Formula; System; Theory; Remark; Valence-band maximum (VBM) of the upper half-slab on the absolute vacuum scale [eV]; E_CBM − E_vac for the slab's top half [eV]
rearranged F,NH-containing a-Si3N4 surface after adsorption of 5.2 HF molecules per nm²; surface unit cell of 1.16 nm²; HSE06//r2SCAN+rVV10; "a rebuilt layer, which a real surface needn't reach; one patch of a glass that a learned potential made"; -5.85; -0.99
HCl-covered tetragonal SrTiO3(001), SrO-terminated, at 2.5 HCl per nm², starting from the bare surface; surface unit cell of 1.21 nm²; HSE06//r2SCAN+rVV10; -; -7.62; -3.90
hydroxylated α-Al2O3(1-102), with 4.1 terminal OH and 4.1 bridging OH per nm², after adsorbing 6.6 HCl per nm²; surface unit cell of 1.22 nm²; HSE06//r2SCAN+rVV10; "a rebuilt layer, which a real surface needn't reach; the starting surface has a lower form"; -8.64; -2.09
4H-SiC(000-1) slab whose top C atoms each carry one H, after adsorbing 2.0 O per nm²; surface unit cell of 0.98 nm²; HSE06//r2SCAN+rVV10; "a rebuilt layer, which a real surface needn't reach; on the hexagonally stacked one of this polytype's two terraces; r2SCAN+rVV10 missed its lab check on level shifts"; -5.20; -1.53
bare r-GeO2(110) (r = rutile); surface unit cell of 1.07 nm²; HSE06//r2SCAN+rVV10; sensitive to the slab's thickness; -9.13; -5.65
diamond(111), with one H on each top C atom, after adsorbing 1.1 HCl per nm²; surface unit cell of 0.88 nm²; r2SCAN+rVV10; "a rebuilt layer, which a real surface needn't reach; this method missed its lab check on level shifts"; -4.22; -0.85